DFT results

Formula, Case, Theory, Remark, Effective coordination number (ECoN) of cation layer 3 from the higher-vacuum-level surface
polar o-phase (Pca21) Hf₀.₅Zr₀.₅O₂ (010) film with 5 layers of metal ions and vacuum on both sides, "polar axis c, Hf and Zr in alternate planes, bare", r²SCAN+rVV10, not checked against measurements; it may have no barrier to the lower form; only metastable, 6.2